Calculated properties

Formula & System & Theory & Remark & Result \\
\hline
bare Ru(0001) slab & reaction C11H19O2* + H2 → Hthd + H* at a full inhibitor layer of 2,2,6,6-tetramethyl-3,5-heptanedione (enol) (bound by Hthd → C11H19O2* + ½ H2; 1.9 per nm²), A = 1.57 nm², P = 10 Pa & transition-state theory on optB88-vdW//r²SCAN+rVV10 & r2SCAN+rVV10 missed its lab check on layers' densities and losses; a barrierless path may exist & activation energy for reaction out of the adsorbed state from the Arrhenius equation at 250 °C 0.58 eV; log10[k(250 °C)/s⁻¹] for the adsorbed precursor state reacting 6.1; log10 of the rate constant of the reverse reaction in s⁻¹ at 250 °C 6.3; decadic logarithm of the reaction probability per incident molecule at 250 °C -5.8 \\
a-SiO₂ with a surface OH coverage of 4.1 per nm² & reaction O-H* + Co(iPr-amd)2 → O-Co(iPr-amd)* + HiPr-amd (Co(iPr-amd)2 = bis(N,N'-diisopropylacetamidinato)cobalt), A = 1.45 nm², P = 10 Pa & transition-state theory on r²SCAN+rVV10 & this method missed its lab check on sticking probabilities; from a constrained structure, not a true saddle; one patch of a glass that a learned potential made; the slab has a lower form; with estimated vibrations & activation energy for reaction out of the adsorbed state from the Arrhenius equation at 250 °C 0.50 eV; log10 of the prefactor of the reaction from the adsorbed state in s⁻¹ at 250 °C 9.3; log10[k(250 °C)/s⁻¹] for the adsorbed precursor state reacting 4.5; decadic logarithm of the reaction probability per incident molecule at 250 °C -3.1 \\
aminated monoclinic HfO2(001), with 3.8 bridging NH2 and 3.8 bridging OH per nm² & reaction Ru(tmm)(CO)3 → Ru(tmm)(CO)2* + CO (Ru(tmm)(CO)3 = tricarbonyl(trimethylenemethane)ruthenium), 1.06 nm² cell, gas at 10 Pa & transition-state theory on ωB97M-V//r²SCAN+rVV10 & r2SCAN+rVV10 missed its lab check on sticking probabilities; a lower path may exist; a lower, reacted state exists; the slab has a lower form & activation energy for reaction out of the adsorbed state from the Arrhenius equation at 250 °C 1.49 eV; log10[k(250 °C)/s⁻¹] for the adsorbed precursor state reacting -0.7; log10 of the rate constant of the reverse reaction in s⁻¹ at 250 °C 8.8; decadic logarithm of the reaction probability per incident molecule at 250 °C -11.9 \\
β-Si3N4(0001) with 6.0 OH and 6.0 NH per nm², carrying the product of O-H* + Ru(dmpd)2 → O-Ru(dmpd)* + Hdmpd & reaction Ru(dmpd)* + H2 → RuH* + Hdmpd, A = 1.50 nm², P = 10 Pa & transition-state theory on rev-vdW-DF2//r²SCAN+rVV10 & not checked against measurements; a spin crossing wasn't calculated; the precursor's own reaction is doubtful; the saddle may be that of another motion; the slab has a lower form & activation energy for reaction out of the adsorbed state from the Arrhenius equation at 250 °C 0.40 eV; log10[k(250 °C)/s⁻¹] for the adsorbed precursor state reacting 10.0; log10 of the rate constant of the reverse reaction in s⁻¹ at 250 °C 11.5; log10 of the site-normalized forward reaction rate in s⁻¹ at 250 °C, treating the reaction as irreversible 0.6 \\
bare TiN(100) surface & reaction [C6H13S]* + Mo(CO)6 → [C6H13S]Mo(CO)5* + CO at a full inhibitor layer of hexanethiol (bound by HexSH → C6H13S* + ½ H2; 5.6 per nm²), A = 1.78 nm², P = 10 Pa & transition-state theory on optB88-vdW//r²SCAN+rVV10 & not checked against measurements; from a constrained structure, not a true saddle; its electronic state is in doubt; with estimated vibrations & activation energy for reaction out of the adsorbed state from the Arrhenius equation at 250 °C 5.96 eV; log10[k(250 °C)/s⁻¹] for the adsorbed precursor state reacting -46.8 \\
bare Cu(111) & reaction [C7H8N]* + HfCl4 → Cl* + [C7H8N]HfCl3 at a full inhibitor layer of p-toluidine (bound by toluidine → C7H8N* + ½ H2; 4.0 per nm²), 1.48 nm² cell, gas at 10 Pa & transition-state theory on r²SCAN+rVV10 & not checked against measurements; from a constrained structure, not a true saddle; the top may be a constrained point on the way into the layer; with estimated vibrations & activation energy for reaction out of the adsorbed state from the Arrhenius equation at 250 °C 0.79 eV; log10 of the prefactor of the reaction from the adsorbed state in s⁻¹ at 250 °C 12.1; log10[k(250 °C)/s⁻¹] for the adsorbed precursor state reacting 4.5; decadic logarithm of the reaction probability per incident molecule at 250 °C -9.7 \\
amorphous MoO3 with 4.1 OH per nm² (a model of molybdenum's native oxide), carrying the product of Ru(cymene)(chd) → Ru(cymene)* + chd & reaction Ru(cymene)* + H2 → RuH(cymene)* + H* (with that H on an atom that held the fragment), A = 1.46 nm², P = 10 Pa & transition-state theory on r²SCAN+rVV10 & not checked against measurements; a lower path may exist; from a constrained structure, not a true saddle; includes a rearrangement of the surface; one patch of a glass that a learned potential made; the precursor's own reaction is doubtful; with estimated vibrations & activation energy for reaction out of the adsorbed state from the Arrhenius equation at 250 °C 0.31 eV; log10 of the prefactor of the reaction from the adsorbed state in s⁻¹ at 250 °C 14.2; log10[k(250 °C)/s⁻¹] for the adsorbed precursor state reacting 11.2; log10 of the site-normalized forward reaction rate in s⁻¹ at 250 °C, treating the reaction as irreversible 2.2 \\
OH-terminated wurtzite ZnO(0001) with a bridging hydroxyl density of 5.6 nm⁻² & reaction HfCl4 → HfCl3* + Cl* at a full inhibitor layer of aniline (bound by aniline + OH* → C6H6N* + H2O; 4.9 per nm²), less one molecule per cell,, A = 1.44 nm², P = 10 Pa & transition-state theory on optB88-vdW//r²SCAN+rVV10 & not checked against measurements; from a constrained structure, not a true saddle; the polar slab has an unscreened field; the top may be a constrained point on the way into the layer; with estimated vibrations & activation energy for reaction out of the adsorbed state from the Arrhenius equation at 250 °C 1.09 eV; log10[k(250 °C)/s⁻¹] for the adsorbed precursor state reacting 1.1; decadic logarithm of the reaction probability per incident molecule at 250 °C -9.5 \\
bare W(110) slab & reaction HfCp(NMe2)3 → C11H22HfN3* + H* (by C-H scission; HfCp(NMe2)3 = (cyclopentadienyl)tris(dimethylamido)hafnium) at a full inhibitor layer of aniline (bound by aniline → C6H6N* + ½ H2; 2.7 per nm²), less one molecule per cell,, A = 1.48 nm², P = 10 Pa & transition-state theory on rev-vdW-DF2//r²SCAN+rVV10 & not checked against measurements; an unconfirmed saddle; its electronic state is in doubt; with estimated vibrations & activation energy for reaction out of the adsorbed state from the Arrhenius equation at 250 °C 0.10 eV; log10[k(250 °C)/s⁻¹] for the adsorbed precursor state reacting 7.2 \\
bare Mo(110) slab & reaction Ru(tmm)(CO)3 → Ru(tmm)(CO)3* (between the inhibitors; Ru(tmm)(CO)3 = tricarbonyl(trimethylenemethane)ruthenium) at a full inhibitor layer of (dimethylamino)trimethylsilane (bound by SiMe3(NMe2) → SiC5H14N* + ½ H2; 2.0 per nm²), A = 1.54 nm², P = 10 Pa & transition-state theory on r²SCAN+rVV10 & not checked against measurements; from a constrained structure, not a true saddle; its electronic state is in doubt; the inhibitors move aside, over an unknown barrier; the top may be a constrained point on the way into the layer; with estimated vibrations & activation energy for reaction out of the adsorbed state from the Arrhenius equation at 250 °C 0.27 eV; log10 of the prefactor of the reaction from the adsorbed state in s⁻¹ at 250 °C 11.0; log10[k(250 °C)/s⁻¹] for the adsorbed precursor state reacting 8.4 \\
amorphous Al₂O₃ with a surface F density of 7.2 nm⁻² & reaction Hf(OtBu)4 → Hf(OtBu)3* + OtBu* (Hf(OtBu)4 = tetrakis(tert-butoxo)hafnium), A = 2.22 nm², P = 10 Pa & transition-state theory on rev-vdW-DF2//r²SCAN+rVV10 & this method missed its lab check on sticking probabilities; a higher saddle may lie on the way; an unconfirmed saddle; includes a rearrangement of the surface; one patch of a glass that a learned potential made; the slab has a lower form; with estimated vibrations & activation energy for reaction out of the adsorbed state from the Arrhenius equation at 250 °C 0.32 eV; log10[k(250 °C)/s⁻¹] for the adsorbed precursor state reacting 11.6 \\
wurtzite CoO(0001) with 5.7 bridging OH per nm² (a model of native cobalt oxide) & reaction Mo(C6H6)2 → Mo(C6H6)* + C6H6, A = 1.40 nm², P = 10 Pa & transition-state theory on rev-vdW-DF2//r²SCAN+rVV10 & this method missed its lab check on sticking probabilities; a lower path may exist; this method nearly closes the oxide's gap & activation energy for reaction out of the adsorbed state from the Arrhenius equation at 250 °C 0.82 eV; log10[k(250 °C)/s⁻¹] for the adsorbed precursor state reacting 5.0; log10 of the rate constant of the reverse reaction in s⁻¹ at 250 °C 2.0 \\